Simulation summary

Q: What does GFN1-xTB (tight binding) give for PtSe$_2$ (space group No. 205)?
A: The average DOS within approximately ±0.4 eV of the Fermi level is 0.513 states/eV per atom.

Q: What does HSEsol give for SrCa$_2$N$_2$ (space group No. 164)?
A: The calculated minimum direct energy gap is 2.873 eV.